Simulation summary

| crystal | symmetry | method | remark | energy relative to the composition-weighted average of Co3Pt and Mn3Pt in their Pm-3m forms [meV atom⁻¹] | ν_H | longitudinal wave velocity of the polycrystalline aggregate [km s⁻¹] | transverse sound velocity v_t of the polycrystalline aggregate [km s⁻¹] | Debye temperature Θ_D from the average sound velocity [K] |
|---|---|---|---|---|---|---|---|---|
| Mn5CoPt2 | No. 139 | DFT-PBEsol | doubtful | -54.76 | 0.201 | 5.856 | 3.582 | 515.6 |